DFT results

Calculations on the aqueous cleavage of the Si-Si bond of Si(OH)3-SiH2CH3 (a cluster model of carbon-doped silicon) by OH⁻ (with 3 extra explicit water molecules and 1 M etchant, via an associative route) with LC-ωPBE-D3(BJ)/SMD//B3LYP-D4 (remark: this method missed its lab check) yield a ΔGRC relative to isolated reactants (T = 25 °C) of -3.1 kJ mol⁻¹, a Gibbs free energy of the first transition state (Si-O bond formation) relative to the separated reactants at 25 °C of 43.4 kJ mol⁻¹, a free energy of the adduct intermediate relative to the isolated reactants at 25 °C of 29.0 kJ mol⁻¹, a G_TS2 − ΣG(isolated reactants) at 25 °C (cleavage of the Si–Si bond and transfer of H) of 59.7 kJ mol⁻¹ and a free energy of the product complex with respect to the isolated reactants at 25 °C of -112.3 kJ mol⁻¹. Calculations on (CH₃)₃CNH₂* → (CH₃)₃CNH* + H* on the Mo/Si-terminated (110) surface of tetragonal MoSi₂ with harmonic transition-state theory on RPBE//rev-vdW-DF2 yield a lg(k_fwd/s⁻¹) at 200 °C of -2.1, a lg(k_fwd/s⁻¹) at 300 °C of 0.4, a lg(k_fwd/s⁻¹) at 400 °C of 2.2, a log10 of the reverse reaction rate per site in s⁻¹ at unit coverages and 300 °C of 4.0 and a common logarithm of the reaction probability per molecule striking the surface from the gas at 300 °C of -13.9. With B3LYP-D4/C-PCM with no outer waters, we obtain for [Fe(C₄H₅NO₄)(H₂O)₃]⁺ in aqueous solution (octahedral, sextet, ligand bound by 1 amine N and 2 carboxyl O; ligand, in any protonation state: L-aspartate) a length of the O–H bond to the most positive H atom of 0.973 Å, a vibrational zero-point energy of 461.9 kJ mol⁻¹ and a ligancy of Fe of 6. With harmonic transition-state theory on RPBE//rev-vdW-DF2, we obtain for the reaction SiClCH3* → CH3* + SiCl* on Ir(111) a lg(k_fwd/s⁻¹) at 200 °C of 5.7, a lg(k_fwd/s⁻¹) at 300 °C of 6.9, a lg(k_fwd/s⁻¹) at 400 °C of 7.7 and a log10 of the reverse reaction rate per site in s⁻¹ at unit coverages and 300 °C of 5.8. Calculations on the point defect N_O in bixbyite In₂O₃ (defect charge +3, spin moment 2 μB, off-site N configuration) with DFT-HSE06 yield a d(N–O) for the nearest O atom among the neighbours of N and of its original site of 1.26 Å, a d(N–In) for the nearest In atom among the neighbours of N and of its original site of 2.31 Å, a nitrogen–indium separation (2nd closest In atom neighbouring N or its initial position) of 2.58 Å, a nitrogen–indium separation (3rd closest In atom neighbouring N or its initial position) of 2.63 Å and a d(N–In) for the 4th closest In atom among the neighbours of N and of its initial site of 3.26 Å. Calculations on the point defect Co_B in c-BN (RTA at 300 K, q = -1, S = 3/2, n_def = 1×10²⁰ cm⁻³, without phonon–carrier scattering) with PBEsol (partly with r2SCAN force constants) + T-matrix and Boltzmann transport (remark: the same calculation in r2SCAN missed its lab check on dopants that give free carriers; the defect's scattering is probably a little low; leaves out scattering by the defect's spin or reorientation) yield a frequency up to which the spectral thermal conductivity integrates to 50% of κ_lat of 11 THz and a MFP at the 50% point of the phonon thermal conductivity accumulation function of 94 nm. With ωB97X-D3(BJ), we obtain for gaseous MoCpCl⁺ (quartet, cation of: chloro(cyclopentadienyl)molybdenum) a q_Hirshfeld(Mo) of 0.76 e, a Hirshfeld charge on the Cp ligand of 0.36 e, a q_Hirshfeld(Cl) of -0.12 e, a Hirshfeld Nα − Nβ for the Mo atom of 2.73, a Hirshfeld spin density on the cyclopentadienyl ligand of 0.21 and a Hirshfeld Nα − Nβ for the Cl atom of 0.05. Calculations on the reaction O-SnMe(NMe2)2* + H2O → O-SnMe(NMe2)(OH)* + HNMe2 (co-reactant's ligand exchange; following O-H* + SnMe(NMe2)3 → O-SnMe(NMe2)2* + HNMe2; the grafted Sn is bonded to two O of the surface) on amorphous InGaZnO₄ with 6.9×10¹⁴ OH/cm² (1.16 nm² simulation cell) with r2SCAN+rVV10 (remark: one patch of a glass that a learned potential made) yield a Bader charge of reacting Sn (TS) of 2.24 e, a Bader charge of reacting N (TS) of -1.22 e, a Bader charge of reacting O (TS) of -1.22 e and a Bader charge of reacting H (TS) of 0.57 e. With DFT-PBEsol, we obtain for an anatase cell of 8 TiO₂ units with 3 of its titanium atoms replaced by germanium (one quasirandom arrangement, vanishing stress tensor, sp. gr. P2, ideal anatase crystal axes labeled so that a ≤ b) (remark: the same calculation in PBEsol on the r2SCAN+rVV10 structure missed its lab check) an ε∞,aa of 5.62, an ε∞ (E ∥ b) of 5.62 and an ε^∞_cc of 5.57. With RPBE//r2SCAN+rVV10, we obtain for the etch step *RuO3 + *F → RuO3F(g) (the Ru is an adatom, and takes F from the terrace) on Ru(0001) with 1.0 F per nm² on its terrace (1.01 nm² cell) (remark: not checked against measurements; a structure isn't fully relaxed) a reaction energy, final state the adsorbed product in its most stable form found of 0.46 eV. Calculations on one impact of a neutral 5 eV Cl atom on clean Si(100)-p(2×2) with buckled dimers (perpendicular incidence, nominal impact point 0.1 Å from the topmost Si, incidence axis 0.10 Å from Si in the top layer and 1.82 Å from Si 1.4 Å below that layer, Ts = 0 K) with DFT-r2SCAN (remark: not checked against measurements; one trajectory, not a mean) yield a lasting energy change (of the relaxed slab holding the Cl and whatever left it, at rest, over the untouched slab and the free projectile) of -3.96 eV. With r2SCAN+rVV10, we obtain for one molybdenum atom adsorbed on a 1T-phase HfS₂ monolayer (remark: this method missed its lab check on metal adatoms) an adsorption energy referenced to the isolated gas-phase atom (negative if bound) of -3.076 eV. With B2GP-PLYP-D3(BJ)//ωB97X-D3(BJ), we obtain for gaseous ZnFBr (name: bromofluorozinc) a vertical IE of 11.26 eV. Calculations on an ordered monolayer of the thiol C11H24OS (R-SH → RS* + H*, R = 11-hydroxyundecyl, H* on a surface anion) on bare (0001) surface of α-Al₂O₃ (3.41 × 10¹⁴ molecules/cm², 2 per cell) with optB88-vdW on rev-vdW-DF2 geometries (remark: this kind of calculation missed its lab check; such changes were mostly too negative) yield a vacuum level shift ΔE_vac on coating, excluding band bending of 1.08 eV. With RPBE//r2SCAN+rVV10, we obtain for the etch step (*NH)2(*O)SiF + HF(g) → (*NH)(*O)SiF2···*NH2 (HF adding across the Si-N back bond; NH in place of two of the site's O neighbours) on α-cristobalite SiO₂(101) with 4.9 single Si-OH groups per nm² (in-plane supercell area: 1.63 nm2) (remark: not checked against measurements) an adsorption energy E_ads prior to reaction, with negative values for exothermic adsorption of -0.23 eV, an E(product) − E(separated reactants) of 0.01 eV and an energy of reaction at the most stable site found, referenced to the separated reactants of 0.02 eV. Calculations on the gas-phase reaction BMe2(NMe2) → BMe(NMe2) + Me with ωB97M(2)//PBE0-D3(BJ) (remark: not checked against measurements) yield a bond dissociation enthalpy at 298 K of 430.2 kJ mol⁻¹. With ωB97M-V//r2SCAN+rVV10, we obtain for the etch reaction 1/2 Y2O3(s) + 3 Hhfac(g) → Y(hfac)3(g) + 1.5 H2O(g) of bulk solid Y₂O₃ (space group Ia-3) (remark: only r2SCAN+rVV10 has a lab check's verdict) an overall reaction energy per atom removed of -0.77 eV. With RPBE//rev-vdW-DF2, we obtain for OH on the Si-terminated (111) surface of C54-phase TiSi₂ (remark: the same calculation in rev-vdW-DF2 missed its lab check) a formation energy w.r.t. H₂O(g) + H₂(g) of -0.44 eV. Calculations on an ordered monolayer of the alcohol C8H18O (R-OH → RO* + ½ H2, R = octyl) on pristine Cu(111) (5.21 × 10¹⁴ molecules/cm², 2 per cell) with BEEF-vdW on rev-vdW-DF2 geometries (remark: this kind of calculation missed its lab check; such changes were mostly too negative) yield a ΔWF upon coating of -1.34 eV. Calculations on SiH₃N(CH₃)₂(a) → SiH₂N(CH₃)₂(a) + H(a) on the Si-terminated (110) face of Mo₅Si₃ with harmonic transition-state theory on optB88-vdW//rev-vdW-DF2 (remark: the same calculation in rev-vdW-DF2 missed its lab check on barriers; no saddle was found on the path) yield a lg(k_fwd/s⁻¹) at 200 °C of 13.0, a lg(k_fwd/s⁻¹) at 300 °C of 13.1, a lg(k_fwd/s⁻¹) at 400 °C of 13.1, a log10 of the reverse reaction rate per site in s⁻¹ at unit coverages and 300 °C of 6.8 and a common logarithm of the reaction probability per molecule striking the surface from the gas at 300 °C of 0.0. With PBEsol + Boltzmann transport with a constant relaxation time, we obtain for YNiAl4 (space group Cmcm) (r2SCAN structure, axes a < c < b) (remark: the same calculation in r2SCAN missed its lab check on Hall coefficients for a constant mean free path; so anisotropic that a polycrystal's value can lie far from the mean) a weak-field ordinary Hall coefficient at 295 K with the magnetic field along the a axis of 3.36 ×10⁻¹⁰ m³/C, an ordinary RH (B ∥ b, B → 0, 295 K) of 0.432 ×10⁻¹⁰ m³/C, a weak-field ordinary Hall constant at 295 K for a c-axis field (positive if hole-like) of 1.12 ×10⁻¹⁰ m³/C and an ordinary RH at 295 K (low-field limit, directional average, negative if electron-like) of 1.64 ×10⁻¹⁰ m³/C. With DFT-r2SCAN, we obtain for the (311) twin boundary in rutile TiO2 (remark: from thin grains and few k-points, so it can be tenths of an eV off; the two grains' band edges are offset, which narrows the gap; may depend on the cell's size) a calculated electronic band gap of 2.40 eV. Calculations on the surface reaction Al(CH₃)Br_ads → AlBr_ads + CH₃_ads at the Al/Sc-terminated (111) surface of Al₃Sc with rev-vdW-DF2 yield an Al-C separation at the saddle point for the dissociating bond of 2.63 Å, a magnitude of the TS imaginary frequency with the slab atoms held fixed of 110 cm-1, a net adsorbate charge at the transition state from Bader analysis of -1.03 e and a change in forward activation energy on including zero-point energy of -0.03 eV. With rev-vdW-DF2, we obtain for Ni(iPr-dad) adsorbed on Al/Ni-terminated NiAl(110) (iPr-dad: 1,4-diisopropyl-1,4-diazabutadiene) (remark: this method missed its lab check) an E_form using solid Ni and CH₄, NH₃ and H₂ gases as references of 6.85 eV.